Computed values

crystal, space group, system, method, remark, result
trigonal LiTiTe₂ (lithium titanium telluride), "P-3m1, no. 164", "(11-20) surface plane, 9.7 Å thick layer", PBEsol+DMFT, -, largest persistent d-electron local moment in the paramagnet 0.831 Bohr magnetons; max. instantaneous d moment 1.704 Bohr magnetons; mass enhancement m*/m 1.653
hexagonal CNTaW, "P-6m2, no. 187", "neutral Ta monovacancy (VTa), 32 atoms per supercell", HSEsol, -, N(E) within ~0.4 eV of EF 0.149 states/eV per atom
monoclinic AsIn₃P₂, "Pm, no. 6", -, MS1, -, calculated largest energy gap near the Fermi level 0.584 eV; calculated HOMO-LUMO gap 0.584 eV
tetragonal Al₂As₂InSb (100), "I-4m2, no. 119", 10.6 Å thick layer, HSE06, -, ⟨dNN⟩ 2.527 angstrom; extent of the slab's atomic coordinates along the surface normal 9.115 angstrom; shortest interatomic contact 2.425 angstrom
rhombohedral Cu₂Sb₃ (copper antimonide), "R-3c, no. 167", -, r2SCAN, -, N(E) within ~0.2 eV of EF 0.348 states/eV per atom
monoclinic GeKLaS₄, "P2₁, no. 4", "neutral Ge-on-S antisite (GeS) (site 4 of 4), 28-atom host supercell, chemical potentials taken from the elemental phases", PBEsol, -, formation enthalpy 3.46 eV
La2Pd4AgGa3, P-4m2, -, PET-OMat-S (machine-learned potential), doubtful: it relaxed to a cell whose proportions differ from the given one's by over 8%, mean atomic volume 20.4 Å^3/atom
rhombohedral intermetallic SrIr₂Zn, "R-3m, no. 166", "neutral interstitial Sr (Srᵢ), 32-atom host supercell, chemical potentials taken from the elemental phases", optPBE-vdW, doubtful: it includes the strain energy of another functional's geometry, formation enthalpy 0.67 eV